Simulation summary

[r2SCAN] KNa2PuO5 in Immm: conduction-band effective mass along a = 2.1 mₑ, electron effective mass along the b axis = 6.6 mₑ
[r2SCAN] Ba3Bi2O6 in P-1: conduction-band effective mass 11° off the bc-plane normal = 1.6 mₑ, electron effective mass at 14° from the b axis = 4.7 mₑ, effective electron mass at 7° to the c direction = 9.2 mₑ
[r2SCAN+rVV10] C7H7N2O8Pr in P-1: electron effective mass m_e* at 3° from a = 2.6 mₑ, m_e* at 6° from the ab-plane normal = 14 mₑ, electron effective mass at 12° from the b axis = 41 mₑ
[r2SCAN] NpTeO6 in R-3: m_e* (∥ ab) = 2.1 mₑ, electron m* (∥ c) = 1.1 mₑ